Simulation summary

formula; symmetry; system; theory; remark; result
VN; P-6m2; Cu on V's site, rich limits set by the pure elements or spontaneous vacancies, ignoring other compounds; RPBE on r2SCAN geometries; not checked against measurements; "solution energy (V-rich, Cu from bulk Cu) 4.46 eV; solution energy (N-rich, Cu from bulk Cu) 2.51 eV"
diamond-cubic Ge; -; Vac_Ge center, N↑ − N↓ equivalent to 1 μB at q = -3 and 0 μB at q = -4; r2SCAN + one-dimensional multiphonon theory with HSE06 coupling; "one charge would lose its carrier to a band; the carrier changes its orbital on the way; depends on the cell's size; from an extrapolated curve; depends on where the coupling is taken; such values missed their lab check badly, and real capture can be far faster"; direct multiphonon capture cross-section at 300 K (electron capture at charge -3) 1.2e-22 cm²
scission of surface-bound CH3OH into surface-bound CH3 and OH on Mo(110) predosed with Br to 6.2 atoms/nm²; -; periodic surface cell of 1.12 square nanometres; harmonic transition-state theory on r2SCAN+rVV10//rev-vdW-DF2; "the same calculation in rev-vdW-DF2 missed its lab check on clean surfaces' barriers; a structure isn't fully relaxed"; "log10 of the forward rate constant in s⁻¹ (200 °C) 0.0; log10 of the forward rate constant in s⁻¹ (300 °C) 2.4; log10 of the forward rate constant in s⁻¹ (400 °C) 4.1; log10 of the backward rate constant in s⁻¹ (300 °C, per site at unit coverages) -11.4; log10 of the reaction probability per collision from the gas (300 °C, if the layer doesn't block it) -6.5"
amorphous InGaZnO4 (cooled at 3 K/ps); -; "O atom (neighbours Zn at 1.99 Å (which has 5 O), Zn at 2.03 Å (5 O), Zn at 2.06 Å (4 O), In at 2.19 Å (4 O); 3.07 Å from the defect) at an O vacancy holding one H (charge 0; as H on metal; the missing O was bonded to 1 In, 1 Ga and 1 Zn; nearest metals Ga at 2.0 Å, In at 2.0 Å, Zn at 2.1 Å, Zn at 2.8 Å and Ga at 3.0 Å)"; LAK on r2SCAN geometries; "not checked against measurements; a learned potential made the glass; it may ionize in a larger cell; this form is never the stable one in HSE06"; "isotropic ¹⁷O hyperfine coupling -68.8 MHz; principal ¹⁷O hyperfine value (smallest in size) -59.2 MHz; principal ¹⁷O hyperfine value (middle in size) -59.8 MHz; principal ¹⁷O hyperfine value (largest in size) -87.3 MHz"